| Formula | Symmetry | Method | Remark | Result |
|---|---|---|---|---|
| MnPd5 | #12 | r2SCAN | not the ground state | mean distance from Pd to its 12 nearest neighbours 2.764 Å |
| Pd2PtNi5 | #65 | PBEsol | - | mean distance from Pd to its 12 nearest neighbours 2.581 Å |
| V4Ni2Pd | #65 | r2SCAN | - | mean distance from Pd to its 12 nearest neighbours 2.579 Å |
| Ag3Pd2Sn | #5 | r2SCAN | - | mean distance from Pd to its 12 nearest neighbours 2.892 Å; mean distance from Ag to its 12 nearest neighbours 2.894 Å |
| Nb2Pt2Ag3Pd5 | #8 | r2SCAN | - | mean distance from Pd to its 12 nearest neighbours 2.827 Å; mean distance from Ag to its 12 nearest neighbours 2.835 Å |
| Fe6Co2PdPtNi6 | #42 | r2SCAN | - | mean distance from Pd to its 12 nearest neighbours 2.580 Å |
| FeCo6NiPd | #8 | r2SCAN | - | mean distance from Pd to its 12 nearest neighbours 2.578 Å; mean distance from Ni to its 12 nearest neighbours 2.523 Å |
| Pd5Pt3Zn3 | Cm | r2SCAN | - | mean distance from Pd to its 12 nearest neighbours 2.751 Å; mean distance from Pt to its 12 nearest neighbours 2.750 Å |
| LuPdAu3 | Cm | r2SCAN | - | mean distance from Pd to its 12 nearest neighbours 2.937 Å; mean distance from Au to its 12 nearest neighbours 2.946 Å |
| Mg2Ag3PdZn2 | #69 | PBEsol | - | mean distance from Pd to its 12 nearest neighbours 2.831 Å |
| Mn2Fe4CoNi2Pd3 | Pmm2 | PBEsol | - | mean distance from Pd to its 12 nearest neighbours 2.634 Å |
| FeCo4NiPd2 | Cm | r2SCAN | - | mean distance from Pd to its 12 nearest neighbours 2.599 Å; mean distance from Ni to its 12 nearest neighbours 2.580 Å |
| Pt2CoPdNi12 | #42 | r2SCAN | - | mean distance from Pd to its 12 nearest neighbours 2.579 Å |
| Mn2Fe2Pd5PtNi6 | #69 | PBEsol | - | mean distance from Pd to its 12 nearest neighbours 2.618 Å |
| Pd8Zn3 | #12 | r2SCAN | - | mean distance from Pd to its 12 nearest neighbours 2.743 Å |
| MnFeCo3Pd3 | C2/m | PBEsol | - | mean distance from Pd to its 12 nearest neighbours 2.610 Å |
| PdPt2Ni5 | Cmmm | PBEsol | - | mean distance from Pd to its 12 nearest neighbours 2.602 Å |
| Pd3Pt2Ag3 | #38 | r2SCAN | - | mean distance from Pd to its 12 nearest neighbours 2.807 Å |
| Sc2Pd4Zn3 | #12 | r2SCAN | - | mean distance from Pd to its 12 nearest neighbours 2.812 Å |
| CrPd6Ru2 | #71 | PBEsol | doubtful | mean distance from Pd to its 12 nearest neighbours 2.707 Å |